α-quartz GeO2 [P3121], titanium on the germanium site (Ti(Ge)), charge +1, spin 1/2, about C1 symmetry, nucleus: Ti with 4 O at 1.76 to 1.99 Å, part of the defect, 1.99 Å from the atom with the most spin by HSE (remark: transition-metal guests' couplings missed their lab check; a lower, rearranged state exists; the orbital term is left out, and may be large) => ⁴⁷Ti anisotropic hyperfine coupling b (A∥ = a + 2b) -0.21 MHz
an O vacancy with added H near the interface of Al2O3 on GaN(0001), 4.8 Å into the amorphous Al2O3 from interface 1, the Ga face, (0001), of GaN against Al2O3 by r²SCAN (remark: one site in one model; includes a wider rearrangement of the stack; the defect moves or rebonds away from this site; a lower structure may be missing; the passivant doesn't stay bonded at the defect; not checked against measurements) => H BE w.r.t. isolated atom (Fermi level at GaN VB maximum, positive = bound) 3.07 eV, energy gain on capture of a neutral H atom from vacuum (Fermi level at the centre of the GaN gap, positive if exothermic) 1.89 eV
1.3×10²¹ cm⁻³ Be-doped SiC (polytype 4H, P63mc, C-site dopant fraction 2.78%), neutral dopants periodically arranged on quasi-cubic sites (4 Si neighbors, symmetry 3m), undoped lattice constants from r2SCAN, SOC omitted by r²SCAN (remark: not checked against measurements; another form is close in energy, and other methods may prefer it; the valence band edge is ill-defined) => calculated mean energy of the majority-spin Be p level in the gap relative to the VBM 0.55 eV, calculated onset of the majority-spin Be p-derived gap state above the VBM 0.31 eV, calculated top of the majority-spin Be p level in the gap above the valence band edge 0.70 eV, electron occupancy of the spin-up (majority) Be p level in the gap 100 %, majority-spin Be p gap-level weight on Be 27 %
initially bare 4H-SiC(11-20), after adsorbing 7.5 Cl per nm², removal of one surface atom as CCl4(g), 1.07 nm² cell by RPBE//r2SCAN+rVV10 (remark: not checked against measurements; an upper bound) => ΔE_rem (minimum over sites found, any ligands supplied by the surface) 5.86 eV
*Rh(CH2CHCH2)3 → *Rh(CH2CHCH2)2(CH2CHCH) + *H on Rh(111) predosed with oxygen to 10.2 atoms nm⁻², A = 1.57 nm² by optB88-vdW//rev-vdW-DF2 (remark: the same calculation in rev-vdW-DF2 missed its lab check on clean surfaces' barriers; the clean surface was searched harder than the layer; it binds differently on the clean surface) => ΔETS relative to the clean surface (gas-phase reference for both) -0.20 eV
O transfer from adsorbed HCHO to the surface, leaving adsorbed CH2, on Ru(0001) already bearing 1.9 MeCp ligands per square nanometer, A = 1.59 nm² by harmonic transition-state theory on RPBE//rev-vdW-DF2 => log10 k_fwd (s⁻¹) at 200 °C 4.3, log10 k_fwd (s⁻¹) at 300 °C 5.8, log10 k_fwd (s⁻¹) at 400 °C 6.9, log10 of the reverse rate coefficient in s⁻¹ per surface site at 300 °C, for unit coverages of the reacting species -2.1
α-cristobalite SiO2(101) with 4.9 single silanols per nm², reaction O-La(C5H5)2* + O3 → O-La(C5H5)(C5H5O3)* (oxidant's insertion; following O-H* + LaCp3 → O-La(C5H5)2* + CpH; the grafted La is bonded to two O and two OH of the surface), 1.63 nm² cell by rev-vdW-DF2//r2SCAN+rVV10 (remark: not checked against measurements) => reaction energy at the most stable site found, from separated reactants to product -0.91 eV
gaseous InMeI2, name: diiodo(methyl)indium by binary-encounter-Bethe (BEB) theory on G0W0 levels//ωB97X-D3(BJ) (remark: not checked against measurements) => total electron-impact ionization cross section at 70 eV 18.3 Å², total electron-impact ionization cross section at 100 eV 17.0 Å², total electron-impact ionization cross section at 200 eV 12.9 Å², total electron-impact ionization cross section at 500 eV 7.38 Å², total electron-impact ionization cross section at 1000 eV 4.44 Å²